Calculated properties

one Ge atom filling a monovacancy 2.2 Å beneath the W(110) surface by r²SCAN+rVV10 on rescaled rev-vdW-DF2 geometries (remark: the same calculation in rev-vdW-DF2 missed its lab check on pure metals) → substitution energy E_sub (Ge on the W site, elemental solid reference states) 1.35 eV, ΔE_seg (this site minus the equivalent site at 4.4 Å depth) 0.18 eV